DFT results

- YCoC (P4/mmm): DFT-r2SCAN density ρ 5.77 g/cc, energy relative to competing phases 72 meV atom⁻¹, atomization energy per atom 5.78 eV atom⁻¹, density of states at the Fermi energy 0.22 per eV per atom